DFT results

SiH3Br in Cmc2_1, No. 36 / CCSD(T) on pairs of molecules (with Hartree-Fock, MP2 and D4 for the rest) / lattice energy by CCSD(T) 37.7 kJ/mol